Simulation summary

## D03 Fe3Ge, +2.4% uniaxial strain along [111], other dimensions held
PBEsol+DMFT results
maximum dynamically screened moment of a d shell in the paramagnetic state: 2.425 μB
maximum short-time (τ = 0) d-shell moment: 2.662 μB

## hexagonal ZrNiZnAl in #187
PBEsol+DMFT results
maximum dynamically screened moment of a d shell in the paramagnetic state: 0.037 μB
maximum short-time (τ = 0) d-shell moment: 0.994 μB
quasiparticle mass enhancement: 1.103